orthorhombic CHAsO [Pmn2₁] / HSE06 / computed least direct gap 3.80 eV
SnS [Pnma] / vdW-DF-cx / formation energy -0.52 eV/atom; vs lab value: formation enthalpy = -24 kcal/mol (298 K)
orthorhombic Mo₂ReAlSi₅ [Fmm2] / r2SCAN / net magnetic moment 0.00 μB/atom
orthorhombic SrIrH₇ [P2₁2₁2] / r2SCAN+rVV10 / scattering efficiency of the strongest Raman line between 1500 and 3000 cm⁻¹ 1453.3 10⁻⁹ per cm and steradian
SrH2 [Fm-3m] / r2SCAN+rVV10 / mean electron effective mass 0.51 m_e
cubic LuScPd₂ [Fm3̄m] / PBEsol / density 9.72 g/cm³ / states at Fermi level 0.60 per eV per atom
orthorhombic CaTlPbBi [Pmmm] / r2SCAN+rVV10 / net magnetic moment 0.00 μB/atom
RbLuI3 [P63/mmc] / r2SCAN+rVV10, for the best-conducting or the mean polarisation / photon energy at which transitions between bands give an ε2 of 1 for the best-conducting or the mean polarisation 0.51 eV / energy of the lowest plasmon for the best-conducting or the mean polarisation 1.69 eV